First-principles data

crystal, space group, system, theory, remark, result
4H-silicon carbide, P63mc, "missing carbon atom complexed with sulfur replacing carbon (VC–SC), hexagonal–hexagonal C site pair, spin magnetic moment per defect of 1 μB at charge +1 and 0 μB at charge 0", HISS, such values missed their lab check, "ΔE_rel at q = +1, initial geometry q = 0 0.60 eV; Huang–Rhys factor in charge state +1, starting from the geometry of charge state 0 14; ħΩ (charge +1, +1/0 configuration coordinate) 39 meV; ΔE_rel at q = 0, initial geometry q = +1 0.63 eV; Huang–Rhys factor in charge state 0, starting from the geometry of charge state +1 13; ħΩ (charge 0, +1/0 configuration coordinate) 44 meV"
HfZrO4, Pc, "Sr on Hf's site, net spin 2 μB at charge +2 and 1 μB at charge +1", DFT-r2SCAN, the same atoms are lower as another defect; from an extrapolated curve; such values missed their lab check, "ΔE_rel at q = +2, initial geometry q = +1 0.86 eV; Huang–Rhys factor in charge state +2, starting from the geometry of charge state +1 27"